Simulation summary

crystal & case & method & remark & result \\
\hline
inward diffusion of B at the Si-terminated MnP-type RhSi(011) surface & axes b < a < c, 1.3 B atoms/nm², from its most stable site on the surface to that up to 2.15 Å deep & RPBE on rescaled rev-vdW-DF2 geometries & not checked against measurements & overall energy barrier without zero-point correction 0.58 eV \\
hydroxylated HfO$_{2}$($\bar{1}$11) of the monoclinic phase, with 2.3 terminal and 2.3 bridging OH groups per nm² & reaction O-TiCl3* + H2O → O-TiCl2(OH)* + HCl (co-reactant's ligand exchange; following O-H* + TiCl4 → O-TiCl3* + HCl; the grafted Ti is bonded to two O of the surface), 1.31 nm² cell & rev-vdW-DF2//r2SCAN+rVV10 & r2SCAN+rVV10 missed its lab check on barriers; a higher saddle may lie on the way; the barrier may be largely the molecule's release from another site; the path ends above the lowest product, and the step's own rise may be far lower; the products lie above the transition state; the saddle covers only part of the step & overall activation energy (maximum energy increase from any state to any later state, including desorption) 1.57 eV \\
(2×1)-reconstructed Ge(100) carrying one Cl on every dimer atom & etch step (*Ge)GeCl3 + F(g) → *Ge• + GeCl3F(g) (F• breaking the last Ge-Ge back bond; once the site has reacted with 2 Cl2), 1.28 nm² cell & HSE06-D3(BJ)//r2SCAN+rVV10 & this method missed its lab check on barriers; includes the strain of a crowded layer; no saddle was found; semilocal DFT tends to lower or remove radicals' barriers & overall energy barrier, desorption included (largest energy rise from any state to any later state) 0.41 eV \\
outward diffusion of F at the Al-terminated NiAl(100) surface & the most weakly bound atom of an adsorbed layer of 4.5 F atoms/nm² (3 per cell), with the others left on the surface, from its most stable site 2.15 to 4.3 Å deep to that up to 2.15 Å deep & r2SCAN+rVV10 on rescaled rev-vdW-DF2 geometries & not checked against measurements & overall energy barrier without zero-point correction 0.15 eV \\
4H-polytype SiC(000$\bar{1}$) with one H atom bonded to each outermost C & etch step (*Si)3CH + OH(g) → (*Si)3C• + H2O(g) (OH• taking H), 0.98 nm² cell & HSE06-D3(BJ)//r2SCAN+rVV10 with a ωB97M-V cluster correction & r2SCAN+rVV10 missed its lab check on barriers; no saddle was found; on the hexagonally stacked one of this polytype's two terraces; semilocal DFT tends to lower or remove radicals' barriers & overall energy barrier, desorption included (largest energy rise from any state to any later state) 0.28 eV \\
outward diffusion of N at the Ru(10-11) surface & 1.5 N atoms/nm², from its most stable site up to 2.15 Å deep to that on the surface & rev-vdW-DF2 & this method missed its lab check & overall energy barrier without zero-point correction 0.20 eV; ZPE correction to E$_{a}$ -0.04 eV; preexponential factor A at 300 °C 1e+13 s⁻¹ \\
hydroxylated w-ZnO(10$\bar{1}$0) (3.0 terminal OH, 3.0 bridging OH and 3.0 H$_{2}$O per nm²) & reaction O-H* + SiCl4 → O-SiCl3* + HCl (first ligand exchange), 1.34 nm² cell & HSE06-D3(BJ)//r2SCAN+rVV10 & r2SCAN+rVV10 missed its lab check on barriers; a barrierless path may exist; a higher saddle may lie on the way; a lower path may exist; a surface atom is also pulled from its site; the path ends above the lowest product, and the step's own rise may be far lower; the saddle covers only part of the step & overall activation energy, largest rise from any state to a later one, with desorption included 1.94 eV \\
AlN(10-10), with one NH2 on each top Al and one H on each top N & reaction N-H* + N-Hf(NH2)3* → (N)2Hf(NH2)2* + NH3 (condensation; following N-H* + HfCl4 → N-HfCl3* + HCl and then N-HfCl3* + NH3 → N-HfCl2(NH2)* + HCl and then N-HfCl2(NH2)* + NH3 → N-HfCl(NH2)2* + HCl and then N-HfCl(NH2)2* + NH3 → N-Hf(NH2)3* + HCl; the grafted Hf is bonded to one NH and one NH2 of the surface), 0.93 nm² cell & RPBE//r2SCAN+rVV10 & not checked against measurements; the path ends above the lowest product, and the step's own rise may be far lower & overall activation energy, largest rise from any state to a later one, with desorption included 0.94 eV \\